DFT results

Crystal; Space group; Case; Functional; Remark; Result
K2ZnSiSe4; I-4; -; DFT-PBE; -; "ρ_calc 3.470 g/cc; average nearest-neighbor distance 2.588 Å; a-axis lattice constant 7.318 Å; unit-cell parameter c 8.712 Å; mean bond length between the Zn site and its 4 nearest neighbours 2.491 Å"
SrCaSn2O6; P4/mmm; -; DFT-HSE06; -; calculated band-gap energy 3.35 eV
ordered Ga0.8Al0.2N; I-4m2; -; DFT-PBE; -; "ρ_calc 5.412 g/cc; average nearest-neighbor distance 1.950 Å; a-axis lattice constant 3.198 Å; unit-cell parameter c 22.56 Å; mean bond length between the N site and its 4 nearest neighbours 1.957 Å"
MgCdZnO3; P3m1; -1% biaxial strain parallel to (11-20); PBE+D3(BJ); -; calculated E_g^dir 1.173 eV
potassium aurate(III); P-3m1; -; DFT-PBEsol; -; calculated band-gap energy 0.00 eV
TaNb2Co3; P4/mmm; treated as non-magnetic; DFT (LDA); doubtful: it includes the strain energy of another functional's geometry; E − E(FM start) -172.5 meV per Co atom
InGaPSb; R3m; at 3 GPa; DFT-r2SCAN; -; bulk modulus B_0 74 GPa
IrCo2; I4/mcm; -; DFT-PBE; -; calculated band-gap energy 0.00 eV